Crystal  Space group  Case  Theory  Remark  Result
ZnInGaO4 (indium gallium zinc oxide)  R3m  point defect Na(i), atoms exchanged with reservoirs of the pure elements  r²SCAN with HSE06 band edges  a lower state may be missing; not checked against measurements  midgap formation energy -0.89 eV; favoured charge state with the Fermi energy at the middle of the band gap 1 e
surface-chlorinated monoclinic HfO2(-111) (Cl coverage: 9.2 atoms/nm²)  -  reaction Hf* + 4 Cl* + CH3OH(g) → Hf vacancy + HfCl3(OCH3)(g) + HCl(g) at a top Hf atom (originally bonded to 4 O and 3 Cl), simulation cell with a 1.31 nm² cross-section parallel to the surface  rev-vdW-DF2//r²SCAN+rVV10  r2SCAN+rVV10 missed its lab check on which materials etch; includes the strain of a crowded layer; may include a rearrangement of the surface  overall reaction energy per atom removed 0.80 eV
densified a-SiO2  -  one Xe atom, lowest-energy interstitial site of one cell, centre 2.69 Å from the nearest pristine host atom, shortest contact with the host Xe···O 3.01 Å  r²SCAN+rVV10  not checked against measurements; the glass is a bond-switching model  solution energy (relative to the free gas, negative if bound) 0.69 eV; ZPE term in the dissolution energy 0.02 eV
Hf(OMe)4 adsorbed on Ru(0001), with a full layer of H in fcc hollows  -  coverage 0.99 per nm², intact  vdW-DF2  not checked against measurements; counts from the monomer, though the vapour can be largely dimers  energy of adsorption, negative when adsorption is favorable -0.62 eV